- tetragonal intermetallic Hf2NbRu3 (P4/mmm): DFT (r2SCAN) field gradient Vzz (Hf) -0.43 ×10²¹ V/m², field gradient's asymmetry (Hf) 0.00, quadrupole coupling size (Hf) 35.1 MHz, highest NQR line (Hf) 7.53 MHz, field gradient Vzz (Nb) 0.58 ×10²¹ V/m², field gradient's asymmetry (Nb) 0.00
- rhombohedral rubidium lithium arsenide Rb3Li3As2 (R-3m): r²SCAN+rVV10 field gradient Vzz (Li) -0.44 ×10²¹ V/m², field gradient's asymmetry (Li) 0.07, quadrupole coupling size (Li) 0.427 MHz, highest NQR line (Li) 0.214 MHz, field gradient Vzz (As) -0.90 ×10²¹ V/m², field gradient's asymmetry (As) 0.00
- CeFeGe3 (I4mm): DFT (r2SCAN) field gradient Vzz (Fe) -1.62 ×10²¹ V/m², field gradient's asymmetry (Fe) 0.00
- rhombohedral hafnium zirconium germanide HfZrGe2 (R-3m): DFT (r2SCAN) field gradient Vzz (Hf) -0.47 ×10²¹ V/m², field gradient's asymmetry (Hf) 0.00, quadrupole coupling size (Hf) 38.1 MHz, highest NQR line (Hf) 8.17 MHz, field gradient Vzz (Zr) 0.26 ×10²¹ V/m², field gradient's asymmetry (Zr) 0.00
- monoclinic chromium protactinium selenide Cr2PaSe6 (C2/m): r²SCAN+rVV10 field gradient Vzz (Cr) 1.70 ×10²¹ V/m², field gradient's asymmetry (Cr) 0.11, quadrupole coupling size (Cr) 6.16 MHz, highest NQR line (Cr) 3.09 MHz
- orthorhombic BNH2F2 (Cmc2_1): r²SCAN+rVV10 field gradient Vzz (B) -0.46 ×10²¹ V/m², field gradient's asymmetry (B) 0.72, quadrupole coupling size (B) 0.448 MHz, highest NQR line (B) 0.242 MHz, field gradient Vzz (N) 2.22 ×10²¹ V/m², field gradient's asymmetry (N) 0.93
- trigonal intermetallic CaLaPd2Cu2 (P-3m1): DFT (r2SCAN) field gradient Vzz (Ca) -0.99 ×10²¹ V/m², field gradient's asymmetry (Ca) 0.00, quadrupole coupling size (Ca) 0.975 MHz, highest NQR line (Ca) 0.209 MHz, field gradient Vzz (La) -4.02 ×10²¹ V/m², field gradient's asymmetry (La) 0.00
- tetragonal intermetallic Mn2ZnIn (P4/mmm): DFT (r2SCAN) field gradient Vzz (Mn) 2.40 ×10²¹ V/m², field gradient's asymmetry (Mn) 0.08, quadrupole coupling size (Mn) 19.1 MHz, highest NQR line (Mn) 5.73 MHz, field gradient Vzz (Zn) -3.36 ×10²¹ V/m², field gradient's asymmetry (Zn) 0.00
- tetragonal yttrium niobium silicide YNbSi (P4/nmm): DFT (r2SCAN) field gradient Vzz (Y) -3.89 ×10²¹ V/m², field gradient's asymmetry (Y) 0.00, field gradient Vzz (Nb) 0.37 ×10²¹ V/m², field gradient's asymmetry (Nb) 0.00, quadrupole coupling size (Nb) 2.84 MHz, highest NQR line (Nb) 0.474 MHz
- monoclinic C5H10N2O (Cc): r²SCAN+rVV10 field gradient Vzz (O) -10.4 ×10²¹ V/m², field gradient's asymmetry (O) 0.94, quadrupole coupling size (O) 6.41 MHz, highest NQR line (O) 1.71 MHz
- tetragonal iron cobalt zinc germanide FeCoZnGe (I-4m2): DFT (r2SCAN) field gradient Vzz (Fe) -1.32 ×10²¹ V/m², field gradient's asymmetry (Fe) 0.00, field gradient Vzz (Co) 5.00 ×10²¹ V/m², field gradient's asymmetry (Co) 0.00, quadrupole coupling size (Co) 50.8 MHz, highest NQR line (Co) 10.9 MHz
- Mg5CrS6 (C2/m): DFT (r2SCAN) field gradient Vzz (Cr) 9.12 ×10²¹ V/m², field gradient's asymmetry (Cr) 0.00, quadrupole coupling size (Cr) 33.1 MHz, highest NQR line (Cr) 16.5 MHz
- monoclinic Tl3IBrF (P2_1/m): r²SCAN+rVV10 field gradient Vzz (I) -6.59 ×10²¹ V/m², field gradient's asymmetry (I) 0.72, quadrupole coupling size (I) 110 MHz, highest NQR line (I) 30.4 MHz, field gradient Vzz (Br) -2.16 ×10²¹ V/m², field gradient's asymmetry (Br) 0.89
- rhombohedral francium protactinium bromide FrPaBr6 (R-3m): r²SCAN+rVV10 field gradient Vzz (Fr) 5.78 ×10²¹ V/m², field gradient's asymmetry (Fr) 0.00, field gradient Vzz (Pa) -3.95 ×10²¹ V/m², field gradient's asymmetry (Pa) 0.00, field gradient Vzz (Br) 7.49 ×10²¹ V/m², field gradient's asymmetry (Br) 0.46
- orthorhombic VOCl (vanadium(III) oxide chloride) (Pmmn): r²SCAN+U+rVV10 field gradient Vzz (V) -5.73 ×10²¹ V/m², field gradient's asymmetry (V) 0.77, quadrupole coupling size (V) 7.20 MHz, highest NQR line (V) 1.44 MHz, field gradient Vzz (O) 1.98 ×10²¹ V/m², field gradient's asymmetry (O) 0.16
- tetragonal LiCmTiO4 (P4/nmm): DFT (r2SCAN) field gradient Vzz (Li) 0.193 ×10²¹ V/m², field gradient's asymmetry (Li) 0.00, quadrupole coupling size (Li) 0.187 MHz, highest NQR line (Li) 0.094 MHz, field gradient Vzz (Ti) 2.96 ×10²¹ V/m², field gradient's asymmetry (Ti) 0.00